{"formula": "Al(CH3CH(CH2)CH3)2Cl adsorbed on Al/Cu-terminated θ-CuAl2(101)", "xc": "rev-vdW-DF2", "d_min(Al–Cu), adsorbate Al to surface Cu [Å]": 2.50, "shortest Al(adsorbate)–Al(surface) bond length [Å]": 3.11, "d_min(Cl–Al), adsorbate Cl to surface Al [Å]": 2.27, "longest Al–C bond in the adsorbed species [Å]": 2.00, "maximum C-C bond length within the adsorbate [Å]": 1.54, "intra-adsorbate Al–Cl bond length [Å]": 2.52}
{"formula": "Al(Me-amd)(CH3) adsorbed on Al/Cu-terminated η2-CuAl(001) (axes b < c < a)", "case": "Me-amd: N,N'-dimethylacetamidinate", "xc": "rev-vdW-DF2", "d_min(Al–Cu), adsorbate Al to surface Cu [Å]": 2.41, "shortest Al(adsorbate)–Al(surface) bond length [Å]": 2.88, "d_min(N–Al), adsorbate N to surface Al [Å]": 1.99, "d_min(C–Al), adsorbate C to surface Al [Å]": 2.08, "longest Al–C bond in the adsorbed species [Å]": 2.52, "intra-adsorbate Al–N bond length [Å]": 1.97}